First-principles data

r2SCAN on r2SCAN+rVV10 geometries gives a surface Si atom (bonded to 3 Si, and to N of the adsorbate; 2.0 Å below the adsorbate-free surface's top heavy atom) beside intact adsorbed imidazole on Si(100)-(2×1), with one Cl on each dimer atom (coverage 0.85 per nm²) (remark: a bond of the surface opens) a Bader effective charge of silicon in the ground state of 0.46 e and a Si Bader charge (core-hole state, incl. hole charge) of -0.46 e. r2SCAN on r2SCAN+rVV10 geometries predicts that a Si atom (in Cl3Si; bonded to 3 Cl, and to Si of the surface) of reacted SiCl4 (split into Cl3Si (on Ni and Si) and Cl (on Si)) on pristine NiSi(010) in the Pnma setting with b as the smallest lattice parameter (adsorbed at a surface density of 0.89 × 10¹⁴ per cm²) (remark: the thin slab distorts; the surface is metastable, as it has a lower form; other products may be lower) has a Bader effective charge of silicon in the ground state of 1.74 e, a Si Bader charge (core-hole state, incl. hole charge) of 1.17 e and an increase in the adsorbate's Bader electron population with the core hole (an overestimate of the charge transfer) of 0.80. r2SCAN on r2SCAN+rVV10 geometries gives a surface Si atom (bonded to 4 O; 1.8 Å below the surface's top heavy atom; one of 4 alike) of α-cristobalite SiO2(101) with 4.9 single silanols per nm² a Bader effective charge of silicon in the ground state of 3.23 e and a Si Bader charge (core-hole state, incl. hole charge) of 3.50 e.